Calculations on In on Mo's site in 2H-MoSe2 (P63/mmc) with r2SCAN+rVV10 (remark: this charge state isn't settled) yield an In–Se nearest-neighbour bond length for charge 0 of 2.66 Å, a displacement of In from the lattice site in charge state 0 of 0.08 Å, an In–Se nearest-neighbour bond length for charge -1 of 2.66 Å and a displacement of In from the lattice site in charge state -1 of 0.07 Å.